Mn on the C site in β-silicon carbide was studied in DD-RSH-CAM, where its d_min(Mn–C), q = +3 equals 2.08 Å, its displacement of Mn from the lattice site in charge state +3 equals 1.40 Å, its d_min(Mn–C), q = +2 equals 2.10 Å, its displacement of Mn from the lattice site in charge state +2 equals 1.42 Å, its d_min(Mn–Si), q = +1 equals 2.20 Å and its displacement of Mn from the lattice site in charge state +1 equals 1.15 Å.